First-principles data

According to HSE06, monoclinic Ga4N3P (Cm) has a computed minimum direct band gap of 0.528 eV.
At the PET-OMAD-S (machine-learned potential) level, LaRhAl4Si2 (P4/mmm) shows a polycrystalline shear modulus in the Voigt-Reuss-Hill approximation of 48.96 GPa, a polycrystalline Young's modulus (Hill) of 125.6 GPa, a single-crystal elastic constant C11 of 151.9 GPa, a single-crystal elastic constant C12 of 57.54 GPa, a single-crystal elastic constant C13 of 78.17 GPa and a single-crystal elastic constant C33 of 134.5 GPa.